Calculations on ordered InSb2Te0.5Se3.5 [Pm] with LDA (remark: doubtful: it includes the strain energy of another functional's geometry) yield a ΔE_mix vs. R-3m InSb2Te4 and R-3m InSb2Se4 of -2.537 meV per atom.